RPA@PBEsol gives NbNi2Si (Fm-3m) (remark: doubtful: it includes the strain energy of another functional's geometry) an enthalpy of formation of -0.30 eV atom⁻¹.
BEEF-vdW predicts that Ca2PdIrIn (Pnma) (remark: doubtful: it includes the strain energy of another functional's geometry) has an enthalpy of formation of -0.56 eV atom⁻¹.